Calculated properties

(110)-oriented tetragonal Pt2Pd surface in I4/mmm, no. 139, 7.8 Å film | EAM (force field) | γ_surf: 2.1 J/m2
(010)-oriented monoclinic K2S2O5 surface in P2_1/m, no. 11, 9.2 Å film | DFT-LDA (remark: doubtful: it includes the strain energy of another functional's geometry) | γ_surf: 0.4 J/m2
(110)-oriented tetragonal FePt2Zn surface in P4/mmm, no. 123, 9.8 Å film | mBEEF (remark: doubtful: it includes the strain energy of another functional's geometry) | γ_surf: 2.0 J/m2
MnFe3PtPd in Pmm2, (110) surface, 4.3 Å film | DFT (PBEsol) | γ_surf: 2.3 J/m2
(10-10)-oriented trigonal V2Mo3Cr4 surface in P-3m1, no. 164, 7.3 Å film | PET-OMat-S (machine-learned potential) | γ_surf: 3.1 J/m2
Mg4Au3Cu in R-3m, (11-20) surface, 9.1 Å film | hybrid DFT (HSE06) (remark: doubtful: it includes the strain energy of another functional's geometry) | γ_surf: 0.9 J/m2
(001)-oriented monoclinic Pt7Ag4 surface in C2/m, no. 12, 13.4 Å film | PET-MAD-S 1.6 (machine-learned potential) | γ_surf: 1.6 J/m2
(110)-oriented fluorite-type mercury difluoride surface, 3.9 Å film | hybrid DFT (HSE06) | γ_surf: 0.3 J/m2
Sr3AsSb in Pmmn, (100) surface, 4.7 Å film | DFT-LDA (remark: doubtful: it includes the strain energy of another functional's geometry) | γ_surf: 0.8 J/m2
(001)-oriented tetragonal VMo2 surface in I4/mmm, no. 139, 9.2 Å film | DFT-LDA (remark: doubtful: it includes the strain energy of another functional's geometry) | γ_surf: 4.1 J/m2
(11-20)-oriented rhombohedral In4GaAs3Sb2 surface in R3m, no. 160, 4.4 Å film | DFT (PBEsol) | γ_surf: 0.4 J/m2
(11-20)-oriented rhombohedral La2CoRhO6 surface in R-3, no. 148, 11.2 Å film | PET-OMat-S (machine-learned potential) | γ_surf: 1.0 J/m2
Nb7Rh6 in R-3m, (10-11) surface, 8.9 Å film | SevenNet-0 (machine-learned potential) | γ_surf: 2.1 J/m2
Ti4Fe5Ga in P4/mmm, (101) surface, 5.7 Å film | r²SCAN+rVV10 (remark: doubtful: it includes the strain energy of another functional's geometry) | γ_surf: 2.6 J/m2
CaRhBi in Pnma, (010) surface, 7.0 Å film | r²SCAN+SOC (remark: doubtful: it includes the strain energy of another functional's geometry) | γ_surf: 0.9 J/m2
(10-10)-oriented hexagonal ZrTa2 surface in P6_3/mmc, no. 194, 14.4 Å film | DFT (r2SCAN) | γ_surf: 2.1 J/m2
(100)-oriented tetragonal Zn2GaPN4 surface in I-4, no. 82, 6.7 Å film | hybrid DFT (HSE06) (remark: doubtful: it includes the strain energy of another functional's geometry) | γ_surf: 3.0 J/m2
Y4N2STe2 in C2/m, (010) surface, 7.9 Å film | DFT (PBEsol) | γ_surf: 1.0 J/m2
(110)-oriented monoclinic CrTi2Te4 surface in C2/m, no. 12, 3.6 Å film | CHGNet 0.3.0 (machine-learned potential) (remark: doubtful) | γ_surf: 0.4 J/m2
(110)-oriented monoclinic FeCoSb4 surface in P2/m, no. 10, 5.6 Å film | DFT (PBEsol) | γ_surf: 0.6 J/m2
(110)-oriented tetragonal ordered Cs0.8K0.2Au surface in P4/mmm, no. 123, 11.7 Å film | WC | γ_surf: 0.2 J/m2
(100)-oriented tetragonal Zr2Sn surface in P4/nmm, no. 129, 10.2 Å film | WC (remark: doubtful: it includes the strain energy of another functional's geometry) | γ_surf: 2.0 J/m2
cubic thorium disulphide (ThS2) in Fm-3m, no. 225, (111) surface plane, 11.4 Å film | hybrid DFT (HSE06) | γ_surf: 0.5 J/m2
(100)-oriented orthorhombic V5Ir surface in Cmmm, no. 65, 8.5 Å film | SG4 (remark: doubtful: it includes the strain energy of another functional's geometry) | γ_surf: 3.1 J/m2
AuIn2Sn2Sb in R-3m, (11-20) surface, 8.1 Å film | DFT (PBEsol) | γ_surf: 0.5 J/m2
(100)-oriented orthorhombic BaYb2NiO5 surface in Immm, no. 71, 7.4 Å film | SevenNet-l3i5 (machine-learned potential) | γ_surf: 1.0 J/m2
Cu2HgGeSSe3 in Cm, (010) surface, 4.0 Å film | HSE12s (remark: doubtful: it includes the strain energy of another functional's geometry) | γ_surf: 0.4 J/m2
(11-20)-oriented trigonal MgCd2Se2Te surface in P3m1, no. 156, 6.6 Å film | hybrid DFT (HSE06) | γ_surf: 0.3 J/m2
(11-20)-oriented trigonal TaNb2VN4 surface in P3m1, no. 156, 4.3 Å film | hybrid DFT (HSE06) (remark: doubtful: it includes the strain energy of another functional's geometry) | γ_surf: 3.4 J/m2
(10-10)-oriented hexagonal LaNiIn surface in P-62m, no. 189, 19.2 Å film | GAM (remark: doubtful: it includes the strain energy of another functional's geometry) | γ_surf: 1.1 J/m2
(100)-oriented tetragonal Mg2ZnO3 surface in P4/nmm, no. 129, 9.0 Å film | DFT (r2SCAN) | γ_surf: 2.2 J/m2
(101)-oriented tetragonal ThFe2Ge2 surface in I4/mmm, no. 139, 7.5 Å film | DFT (PBEsol) | γ_surf: 2.0 J/m2